Computed values

According to r2SCAN+rVV10, intermetallic Ta8Cr (110) in No. 139 (13.8 Å thin film) has a theoretical Eg of 0.00 eV.

According to WC, a neutral F vacancy in BaRuO4F in C2/m (28-atom cell) has a cell spin magnetic moment of 5 μ_B and a maximum local spin moment of 0.628 μ_B.